In4AlP4Sb (Cm)
functional: DFT (PBEsol)
remark: doubtful: it relaxed to a cell whose proportions differ from the given one's by over 8%
volume: 26 Å³/atom